DFT results

| compound | space group | system | functional | result | expt. |
|---|---|---|---|---|---|
| Li4Ti3O8 | C2, no. 5 | - | HSE06 | computed direct gap E_g^dir 4.14 eV | - |
| PbPdF4 | I4/mcm, no. 140 | - | HSE06 | computed direct gap E_g^dir 3.40 eV; D_calc 6.77 g/cc; E_hull (compound itself excluded from the hull) -16 meV/atom | density = 6.92 g/cm³ (KBrF4 type, X-ray) |
| LuYZr2N4 | P4/mmm, no. 123 | - | r2SCAN | V/N 12.9 Å³ per atom | - |
| CaAlO(BO3) | P-6, no. 174 | - | HSE06 | computed E_gap 6.02 eV | - |
| Fe3ICl5 | P31m, no. 157 | - | r2SCAN+rVV10 | V/N 23.4 Å³ per atom | - |
| BaFeSi | P4/nmm, no. 129 | NSP calculation | r2SCAN+rVV10 | formation enthalpy -0.16 eV atom⁻¹ | - |
| iron(II) aluminate | I4_1/amd, no. 141 | - | PBEsol+DMFT at 600 K, paramagnetic | largest DMFT instantaneous local moment m_inst along the spin quantisation axis 3.87 Bohr magnetons; largest long-time local moment (z component, paramagnetic DMFT) 3.9 Bohr magnetons; computed energy gap of the paramagnetic state from dynamical mean-field theory 4.3 eV | - |
| SrFe2(SeO3)4 | P2/m | - | r2SCAN+U | D_calc 4.26 g/cc | - |
| U4FeSi3 | I4/mcm, no. 140 | temperature: 1600 | PET-OMat, by classical dynamics | mean linear thermal expansion coefficient from 300 to 1600 K by molecular dynamics with a universal interatomic potential 11.0 ppm/°C | - |
| TlSbSe2 | C2/m | - | r2SCAN | D_calc 6.91 g/cc; E_hull (compound itself excluded from the hull) -11 meV/atom; cohesive energy (E_coh) 2.81 eV atom⁻¹ | - |
| Ni2AlSi3 | Pn-3m, no. 224 | - | r2SCAN | formation enthalpy -0.47 eV atom⁻¹ | - |
| Eu3GaO6 | Cmc2_1, no. 36 | - | r2SCAN | highest magnetic moment on any atom 5.96 Bohr magnetons; net magnetization 1.49 T; ferromagnetic stabilization energy relative to the lowest competing magnetic order 4 meV per magnetic atom | - |